Computed values

Crystal; Space group; Functional; Result
Mg6PdAg2; No. 164; r2SCAN; "ε″ (interband, 0.5 eV) 55; ε″ (interband, 0.75 eV) 18; ε″ (interband, 1 eV) 10; ε″ (interband, 1.25 eV) 14; ε″ (interband, 1.5 eV) 20; ε″ (interband, 2 eV) 21"
CaZrP2; No. 166; r2SCAN; "Zr 4d orbital occupancy per atom 2.8; P 3p orbital occupancy per atom 4.3; barycentre of the filled part of the P 3p band referenced to the Fermi energy -2.41 eV"